With mBJ, we obtain for monoclinic In3Al2P3As2 in Cm a calculated widest gap near the Fermi level of 1.831 eV and a calculated gap between filled and empty levels of 1.831 eV.